DFT results

Compound, Case, Method, Remark, Result
Σ67 (337)[1-10] symmetric tilt grain boundary in fcc Rh, -, PBEsol + Landauer transport, the same calculation in r2SCAN missed its lab check; a lower structure may exist, RA product 0.315 fΩ m²; mean electron reflectivity 42.3 %; area-normalized Landauer conductance 1.342 ×10¹⁵ S/m²
(30-34) twin boundary in WC-type WC, -, PBEsol + SOC + Landauer transport, the same calculation in r2SCAN missed its lab check on pure metals' clean boundaries; a lower structure may exist, RA product 6.57 fΩ m²; mean electron reflectivity 64.1 %; area-normalized Landauer conductance 0.09749 ×10¹⁵ S/m²
(110) twin boundary of NiSi with the MnP structure, -, LAK + Landauer transport, the same calculation in r2SCAN missed its lab check on pure metals' clean boundaries, RA product 1.18 fΩ m²; mean electron reflectivity 41.5 %; area-normalized Landauer conductance 0.3505 ×10¹⁵ S/m²
asymmetrical 19° grain boundary (5 2 7̄ 1̄6)/(1 5 6̄ 1̄7) of hcp Ru, -, LAK + Landauer transport, the same calculation in r2SCAN missed its lab check, RA product 0.519 fΩ m²; average reflection probability R for electrons incident from the (5 2 7̄ 1̄6) grain 47.7 %; average reflection probability R for electrons incident from the (1 5 6̄ 1̄7) grain 48.0 %; area-normalized Landauer conductance 0.9215 ×10¹⁵ S/m²
Al-rich 1/2[1 1̄ 1](1 0 0) APB in CsCl-type RhAl, -, r2SCAN + Landauer transport, this method missed its lab check on pure metals' clean boundaries, RA product 1.17 fΩ m²; mean electron reflectivity 35.5 %; area-normalized Landauer conductance 0.3030 ×10¹⁵ S/m²
[11̄0]-tilt symmetric (1 1 10) grain boundary in MoSi₂ (C11b structure), -, LAK + Landauer transport, "the same calculation in r2SCAN missed its lab check on pure metals' clean boundaries; sensitive to the cell, as the crystal has few channels", RA product 14.9 fΩ m²; mean electron reflectivity 63.0 %; area-normalized Landauer conductance 0.04224 ×10¹⁵ S/m²
Σ85 (920)[001] symmetric tilt grain boundary in fcc Al, -, LAK + Landauer transport, the same calculation in r2SCAN missed its lab check, RA product 0.321 fΩ m²; mean electron reflectivity 31.4 %; area-normalized Landauer conductance 0.9765 ×10¹⁵ S/m²
Si-terminated fluorite NiSi2(111) / 7 atomic planes of N-terminated rock-salt TiN(111) / Si-terminated fluorite NiSi2(111) junction, "bottom layer first, near-coincidence cell with 7, 12 and 7 surface unit cells, strain no more than 1.9%, twist angles between neighbouring crystals' close-packed directions θ_1 = 11°, θ_2 = 11°, parallel lead orientations (no twin)", r2SCAN + Landauer transport, this method missed its lab check on sharp joins of pure metals; an idealized interface, RA product 3.59 fΩ m²; mean electron reflectivity 66.3 %; area-normalized Landauer conductance 0.1844 ×10¹⁵ S/m²
the Σ3 (22-1)/(001)[1-10] asymmetric tilt grain boundary in fcc Cu, -, r2SCAN + Landauer transport, this method missed its lab check, RA product 0.126 fΩ m²; average reflection probability R for electrons incident from the (221̄) grain 13.6 %; average reflection probability R for electrons incident from the (001) grain 11.1 %; area-normalized Landauer conductance 0.9843 ×10¹⁵ S/m²
[12̄10]-tilt symmetric grain boundary on (101̄1) in hcp-Os, -, PBEsol + Landauer transport, the same calculation in r2SCAN missed its lab check, RA product 0.350 fΩ m²; mean electron reflectivity 32.0 %; area-normalized Landauer conductance 0.9133 ×10¹⁵ S/m²
Σ61 (11 1 0)[001] symmetric tilt grain boundary in bcc W, -, r2SCAN + Landauer transport, this method missed its lab check; may not be converged, RA product 0.470 fΩ m²; mean electron reflectivity 29.3 %; area-normalized Landauer conductance 0.6236 ×10¹⁵ S/m²
Σ21 (4-21)[11-2] symmetric tilt grain boundary in CsCl-type RuAl, -, LAK + Landauer transport, the same calculation in r2SCAN missed its lab check on pure metals' clean boundaries, RA product 1.41 fΩ m²; mean electron reflectivity 65.4 %; area-normalized Landauer conductance 0.4641 ×10¹⁵ S/m²